crystal	symmetry	functional	calculated energy band gap [eV]
monoclinic RbV5S8	Cm	hybrid DFT (HSE06)	1.38
rhombohedral CeYAs2	R-3m	hybrid DFT (HSE06)	0.00
trigonal LaCoSeO6	P312	hybrid DFT (HSE06)	4.31
tetragonal Ra3InS4Cl	I4/mcm	r2SCAN+rVV10	3.36